Simulation summary

A Zn atom (bonded to 4 O; 3.72 Å from the defect) at interstitial H (charge -1; as a hydroxyl; nearest metals Zn at 2.4 Å, Ga at 2.5 Å, Ga at 2.5 Å, In at 2.7 Å and Zn at 3.2 Å) in am-InGaZnO₄ was studied in r2SCAN (remark: not checked against measurements; a learned potential made the glass; metals trap two of the electrons, and in HSE06 such forms are almost never as stable as charge +1; includes a lasting rearrangement of the glass; without the cell's charged background, about 0.2 eV higher per unit of positive charge; with the core hole its sign may differ), where its Zn 1s XPS binding energy shift (initial-state approximation) referenced to the mean of all Zn sites in the defect-free film equals -0.64 eV and its Zn 1s binding energy shift without final-state effects, relative to the same atom in the absence of the defect equals -0.43 eV.